In the lab, ZrSiO4 (I41/amd) shows a band gap of 6.5 eV (body-centred tetragonal, approximate). At the hybrid DFT (HSE06) level, zircon-type ZrSiO₄ shows a calculated bandgap energy of 6.5 eV. At the vdW-DF-cx level, SrAgZnGa₂ (I-4m2) shows a calculated bandgap energy of 0.0 eV. According to DFT (PBEsol), Na2InGaTe4 (I-42m) has a calculated bandgap energy of 0.4 eV. At the hybrid DFT (HSE06) level, Rb₂Mg₂H₄ClF (I4/mmm) shows a calculated bandgap energy of 3.1 eV. Experiment gives unstrained CdS (sphalerite, F-43m) a band gap of 2.42 eV (298 K). At the GW (G0W0 from r2SCAN) level, zinc blende cadmium sulfide (F-43m) (+1.5% shear strain between [110] and [001]) shows a calculated bandgap energy of 2.2 eV. At the WC level, Ti₃VCN₃ (R3m) shows a calculated bandgap energy of 0.0 eV. According to DD-r2SCANH, Ba₂MgV₂O₈ (R-3m) has a calculated bandgap energy of 6.5 eV. At the DFT (r2SCAN) level, Sr3LaFe4C4 (I4mm) (on the lattice of Ca3LaFe4C4) shows a calculated bandgap energy of 0.0 eV.